DFT results

crystal	case	method	remark	result
bare Ru(0001)	reaction SiMe2(tBu)(NMe2) → SiMe2(tBu)* + NMe2* (SiMe2(tBu)(NMe2) = (tert-butyl)(dimethylamino)dimethylsilane), 1.01 nm² cell	r2SCAN+rVV10	not checked against measurements	reaction energy with the products still adsorbed and the surface annealed, referenced to the separated reactants -2.34 eV
the reaction Mo(EtCp)2* + H* → Mo(EtCp)* + EtCpH* on Mo(110)	EtCpH: 1-ethylcyclopentadiene	optB88-vdW//rev-vdW-DF2	this method puts whole depositions too far uphill	reaction energy E_rxn, non-interacting separate adsorbates 0.74 eV
amorphous TiO2 with 4.1 OH per nm²	reaction [C4H9S]* + MoCl5 → Cl* + [C4H9S]MoCl4 at a full inhibitor layer of butanethiol (bound by BuSH + OH* → C4H9S* + H2O; 2.7 per nm²), 1.46 nm² cell	r2SCAN+rVV10	not checked against measurements; one patch of a glass that a learned potential made; the separated products may be too high	net reaction energy with reactants and products at infinite separation -0.58 eV
CH₃C(O)₂CHC(CH₂)O* → CH₃C(O)₂CC(CH₂)O* + H* on Rh(211)	-	r2SCAN+rVV10//rev-vdW-DF2	not checked against measurements; the slab's lower magnetic state isn't used	reaction energy E_rxn, non-interacting separate adsorbates 0.04 eV
amorphous SiO₂ film surface with an areal OH density of 4.1/nm²	reaction [C5H9O2]* + Hf(NMe2)4 → NMe2* + [C5H9O2]Hf(NMe2)3 (Hf(NMe2)4 = tetrakis(dimethylamido)hafnium) at a full inhibitor layer of pivalic acid (bound by tBuCOOH + OH* → C5H9O2* + H2O; 2.8 per nm²), less one molecule per cell,, 1.45 nm² surface unit cell	ωB97M-V//r2SCAN+rVV10	not checked against measurements; one patch of a glass that a learned potential made; the slab has a lower form	reaction energy with the products still adsorbed, referenced to the separated reactants -1.72 eV
the reaction CH3C(CH)CH3* → CH3C(C)CH3* + H* on Al/Co-terminated CoAl(110)	-	RPBE//rev-vdW-DF2	not checked against measurements	reaction energy E_rxn, non-interacting separate adsorbates -0.67 eV
WOF(a) → WF(a) + O(a) on the Si-terminated (112) face of the tetragonal polymorph of WSi₂	-	rev-vdW-DF2	this method puts whole depositions too far uphill; the surface itself rearranges	reaction energy E_rxn, non-interacting separate adsorbates 0.06 eV
clean (111) facet of Cu	reaction HfCl4 → HfCl3* + Cl* at a full inhibitor layer of ethanol (bound by EtOH → C2H5O* + ½ H2; 4.7 per nm²), 1.48 nm² surface unit cell	optB88-vdW//r2SCAN+rVV10	not checked against measurements; includes a rearrangement of the surface; the inhibitors move aside, over an unknown barrier	reaction energy with the products still adsorbed, referenced to the separated reactants -2.55 eV
reaction Ti(NH2)(Cp)* + H* → Ti(NH2)* + CpH* on N/Ti-terminated TiN(100)	-	r2SCAN+rVV10//rev-vdW-DF2	this method puts whole depositions too far uphill	reaction energy E_rxn, non-interacting separate adsorbates 2.51 eV
a-Si₃N₄ surface bearing 4.3 NH₂ groups and 4.3 NH groups per nm²	reaction MeSO3H → O3SMe* + H* (by O-H scission, opening one of the surface's Si-N bonds; MeSO3H = methanesulfonic acid), 1.16 nm² surface unit cell	HSE06-D3(BJ)//r2SCAN+rVV10	not checked against measurements; its edge-sharing tetrahedra may be unusually reactive; one patch of a glass that a learned potential made; the slab has a lower form	reaction energy with the products still adsorbed, referenced to the separated reactants -1.33 eV
Ta(NH₂)Cl₄(ads) → Ta(NH₂)Cl₃(ads) + Cl(ads) on ε-TaN(101̄1) (N termination)	-	rev-vdW-DF2	this method puts whole depositions too far uphill; a bond is so stretched that an adsorbate may be little more than its pieces	reaction energy E_rxn, non-interacting separate adsorbates -1.28 eV
clean (110) facet of W	reaction Hf(OtBu)4 → Hf(OtBu)3* + OtBu* (Hf(OtBu)4 = tetrakis(tert-butoxo)hafnium) at a full inhibitor layer of butanethiol (bound by BuSH → C4H9* + S* + ½ H2; 2.7 per nm²), less one molecule per cell,, 1.48 nm² surface unit cell	rev-vdW-DF2//r2SCAN+rVV10	not checked against measurements; the inhibitors move aside, over an unknown barrier	reaction energy with the products still adsorbed, referenced to the separated reactants 0.00 eV
H₂O(ads) → OH(ads) + H(ads) on MoSi₂(112) (tetragonal, Si termination, O precoverage 12.1 nm⁻²)	1.24 nm² surface supercell	RPBE//rev-vdW-DF2	not checked against measurements; the surface itself rearranges; the layer rearranges into a higher form than its reference, and a lower one may exist; the layer has a lower arrangement that the search missed; may include a further rebuilding of the surface	reaction energy E_rxn, non-interacting separate adsorbates -0.86 eV
reaction Ir(C2H4)2(acac)* + O* → Ir(C2H4)2* + CH3C(O)2CHC(CH3)O* on Ir(211)	acac: acetylacetonate	r2SCAN+rVV10//rev-vdW-DF2	this method puts whole depositions too far uphill	reaction energy E_rxn, non-interacting separate adsorbates -1.03 eV
Si(100)-(2×1):OH,H with one OH and one H per dimer and the OH groups aligned along one side of the row	reaction O-H* + Hf(NEtMe)4 → O-Hf(NEtMe)3* + HNEtMe (first ligand exchange), surface cell area 1.18 nm²	HSE06-D3(BJ)//r2SCAN+rVV10	not checked against measurements	net reaction energy including product desorption, from separated reactants to separated products -1.78 eV; best-site reaction energy including product desorption, from separated reactants to separated products (best of the sites found) -1.88 eV; reaction energy to the adsorbed product state, referenced to the separated reactants, before desorption -2.36 eV; energy of desorption of the gaseous product 0.58 eV